[DFT-r2SCAN] Sr2PdCu4Ge3 [P-4m2]: density of states at the Fermi level = 0.39 per eV per atom
[DFT-r2SCAN] Ag4ZnSn [P4/mmm, #123]: density of states at the Fermi level = 0.25 per eV per atom
[DFT-r2SCAN] Hf8AgZn3 [P4/mmm, #123]: density of states at the Fermi level = 0.60 per eV per atom
[DFT-r2SCAN] Ba2PdAg3Sn4 [P-4m2, #115]: density of states at the Fermi level = 0.50 per eV per atom
[r²SCAN+rVV10] Ac4RhPtBr2 [P2/m]: density of states at the Fermi level = 0.52 per eV per atom
[DFT-r2SCAN] Sc7Zr3 [C2/m, #12]: density of states at the Fermi level = 1.16 per eV per atom
[DFT-r2SCAN] Ca2MgSnN [P4/mmm, #123]: density of states at the Fermi level = 0.34 per eV per atom
[r²SCAN+rVV10] Sr2YHfAs4 [P2/m, #10]: density of states at the Fermi level = 0.34 per eV per atom